[PBE0-D3(BJ)//ωB97X-D3(BJ)] gaseous SnCl3(NiPr2), name: trichloro(diisopropylamido)tin (remark: not checked against measurements; the ion is at best metastable): adiabatic ionisation energy = 7.78 eV
[ωB97M-V//ωB97X-D3(BJ)] gaseous GeCl(OiPr), name: chloro(isopropoxo)germanium (remark: not checked against measurements): adiabatic ionisation energy = 9.42 eV